Computed values

Mn₂Cl₅ in C2/m / r²SCAN+rVV10 / magnetization M 0.00 μ_B/atom
FeSnF₆ in R3̄ / r2SCAN meta-GGA / magnetization M 0.00 μ_B/atom
Na2PbGe2O7 in C2/c / r2SCAN meta-GGA / magnetization M 0.00 μ_B/atom
Hf₅C₄S in P6₃/mmc / GGA-PBE / magnetization M 0.00 μ_B/atom